Calculated properties

| compound | symmetry | functional | remark | density of states within about 0.4 eV of the Fermi level [states/eV per atom] |
|---|---|---|---|---|
| Ag7 Al1 | Fm$\bar{3}$m | DFT-PBEsol | doubtful | 0.251 |